Calculated properties

Ni<sub>2</sub>PdFe (Pmm2) by EAM (force field) → volume 12.2 Å^3/atom